First-principles data

gallium(III) nitride (GaN), nitrogen interstitial, net spin 2 μB at charge +1 and 1 μB at charge 0 by HSE06 (remark: such energies were too low in their lab check) => vertical emission energy if radiative (electron capture at charge +1) 0.34 eV, vertical photoionization energy (electron release from charge 0) 2.24 eV, vertical emission energy if radiative (hole capture at charge 0) 0.97 eV, vertical photoionization energy (hole release from charge +1) 2.88 eV
the reaction SiI3CH3* → SiI2CH3* + I* on Si-terminated ZrSi2(021) (axes c < a < b) by rev-vdW-DF2 => Si-I distance in the transition state (breaking bond) 2.67 Å, magnitude of the transition state's imaginary frequency (rigid slab) 31 cm-1, net Bader charge on the adsorbate in the transition state -0.20 e, zero-point correction to the forward barrier -0.02 eV
splitting of the silicon model compound Si(OH)₂F-SiH₃ at the Si-Si bond by the F⁻ anion in water, 3 further explicit waters, etchant at 1 mol/L, associative path by PBE0-D3(BJ)/SMD//B3LYP-D4 (remark: this method missed its lab check; the change with temperature is unreliable) => log10 of the Eyring rate per bond in s⁻¹ (80 °C, 1 mol/L of etchant) 3.2
amorphous 1:1:2 indium-gallium-zinc oxide, Zn atom (bonded to 4 O; 2.72 Å from the defect) at interstitial H (charge -1; as H on metal; nearest metals Ga at 1.7 Å, In at 1.9 Å, Zn at 2.7 Å, In at 3.1 Å and Zn at 3.2 Å) by LAK on r2SCAN geometries (remark: such values missed their lab check; a learned potential made the glass; usually not the lowest form at this charge) => quadrupole coupling C_Q of ⁶⁷Zn 19.5 MHz